bare Mo(110) versus methylated amorphous SiO₂ (a model of SiOCH), with 2.8 Si-CH₃ and 1.4 OH per nm², initial uptake of MoCl5 after the inhibitor butylphosphonic acid (100 Pa; a full layer wherever it stays), precursor gas at 10 Pa; transition-state theory on r2SCAN+rVV10 (no better than guessing on published processes) (remark: this method missed its lab check on sticking probabilities; first steps on ideal surfaces, not a film's selectivity; one patch of a glass that a learned potential made; the limits are for a further step that takes 1 s or no time; the slab may have a lower form; this approach missed its lab check on selectivity); lower bound on the orders of magnitude by which uptake is faster on Mo(110) than on SiOCH at 250 °C -35.9; upper limit of the log10 uptake-rate ratio Mo(110)/SiOCH at 250 °C 1.8